We ran r2SCAN+D3(BJ) on Cu2ZnCl4 [P-42m] (remark: without LO-TO splitting) and found that its maximum zone-center phonon frequency (no LO-TO splitting) is 290 cm-1.
When Mg2Cd2STe3 [Cm] (-3.6% biaxial strain in the (001) plane, other dimensions held) is calculated with PBEsol (remark: without LO-TO splitting), the maximum zone-center phonon frequency (no LO-TO splitting) is 351 cm-1.